Calculations on an unsupported 0.75-nm-thick nanosheet with (110) faces, made of CoSi₂ (space group #225) (4 atomic layers thick, top surface covered by an ordered nitrogen overlayer at 5 atoms nm⁻²) with r2SCAN meta-GGA yield an adsorbate height h_N measured from the film's topmost atom of 0.80 Å and a d_min(N_ads–Si) of 1.65 Å.